Computed values

## zircon-type YAsO4 in I41/amd
strained cells' levels (r2SCAN, without spin-orbit coupling) results
electrons' deformation potential: 4.5 eV

## TlIn2GaSe4 in I222
r2SCAN+rVV10 results
formation energy: -0.62 eV/atom

## ordered ZnTe0.5S0.5 in I-42d
HSEsol, of the electrons alone, at long wavelengths results
birefringence: 0.015
refractive index: 2.549

## Ti4ON in Fdd2, (120) surface
DFT (r2SCAN) results
surface energy: 2.17 J/m2

## YCr(BO3)2 in R-3, temperature: 300
hybrid DFT (HSE06) results
remark: without scattering by spins
lattice thermal conductivity in its best direction at 300 K by the Boltzmann equation in HSE06: 13.75 W/(m K)
mean lattice thermal conductivity with one isotope of each element at 300 K by the Boltzmann equation in HSE06: 13.07 W/(m K)
lattice thermal conductivity along a at 300 K by the Boltzmann equation in HSE06: 13.75 W/(m K)
lattice thermal conductivity along b at 300 K by the Boltzmann equation in HSE06: 13.75 W/(m K)
lattice thermal conductivity along c at 300 K by the Boltzmann equation in HSE06: 11.37 W/(m K)

## (010)-oriented Ruddlesden-Popper Ca3Ti2O7 surface
r2SCAN+rVV10 results
remark: perhaps lowered by a distortion
surface energy: 1.16 J/m2

## KNb4O6 in P4/mmm
DFT (r2SCAN) results
density: 5.93 g/cm³
energy above competing phases: 0 meV/atom
cohesive energy: 6.45 eV/atom
states at Fermi level: 0.26 per eV per atom

## (100)-oriented Fe2MnAl surface in I4/mmm
DFT (r2SCAN) results
surface energy: 1.94 J/m2

## AuI2 in C2/m
the Boltzmann equation for a metal (r2SCAN, scaled by Ziman's formula, with PBEsol's spin-orbit correction) results
phonon-limited resistivity at 77 K by Ziman's formula in r2SCAN, with any correction for spin-orbit coupling: 23.15 μΩ cm

## Tl2MgSiTe4 in I-42m
DFT (r2SCAN) results
formation energy: -0.49 eV/atom

## CaAu5Zn in I-4m2
DFT (r2SCAN) results
net magnetic moment: 0.00 μB/atom

## Pt5ZnGe in P4/mmm
DFT (r2SCAN) results
shear modulus: 74 GPa
Young's modulus: 199 GPa

## CuGeAsTe in R3m
Boltzmann equation in r2SCAN results
remark: without scattering by electrons; metallic, and in good metals electrons carry most of the heat; the lattice part leaves out scattering by electrons, so may be too high
electronic thermal conductivity by Wiedemann Franz at 300 K (r2SCAN): 15.00 W/(m K)
ratio of the best direction's lattice thermal conductivity to the worst's at 300 K by the Boltzmann equation in r2SCAN: 1.06
lattice thermal conductivity in its worst direction at 300 K by the Boltzmann equation in r2SCAN: 12.32 W/(m K)
mean lattice thermal conductivity in r2SCAN at 300 K: 12.8 W/(m K)

## Th3PN3 in R3m, temperature: 600, bands: hse06, carriers: holes, doping: 19
r2SCAN's bands fitted to HSE06's (with spin-orbit coupling) results
band gap of the bands used, in HSE06 with spin-orbit coupling: 1.91 eV

## Ag2CdGeSeS3 in Cm
r2SCAN+rVV10 results
shear modulus: 15 GPa
Young's modulus: 40 GPa

## Ti2V3C4 in C2/m
linear response in r2SCAN results
electron-phonon coupling λ: 0.32

## KFeF4 in Cmcm
r2SCAN+U results
lowest optical vibration at Γ in either order: 86 cm⁻¹
spin-phonon shift at Γ: 12 cm⁻¹

## CaZrN2 in R-3m
an optimally tuned hybrid with spin-orbit coupling results
theoretical band gap: 1.24 eV

## Pa3Te in Pm-3m
DFT (r2SCAN) results
density: 14.28 g/cm³
cohesive energy: 5.76 eV/atom
states at Fermi level: 1.08 per eV per atom

## Ni7Cu5 in Pmm2
DFT (r2SCAN) results
volume: 10.8 Å³/atom

## Ti2TaCo in P4/mmm
r2SCAN+rVV10 results
net magnetic moment: 0.18 μB/atom

## ScTi5N4 in C2/m
DFT (r2SCAN) results
bulk modulus: 205 GPa

## MnCoAs in Pnma
DFT (r2SCAN) results
bulk modulus: 90 GPa

## CaAl2Si2 in P-3m1
DFT (r2SCAN) results
root-mean-square Fermi velocity: 4.02 10⁵ m/s
plasma frequency along a: 1.52 eV
plasma frequency along b: 1.52 eV
plasma frequency along c: 0.90 eV